Pb2Zn2Se3Te [Cm] was studied in DFT (LDA) (remark: doubtful: it includes the strain energy of another functional's geometry), where its formation energy equals -0.4 eV per atom.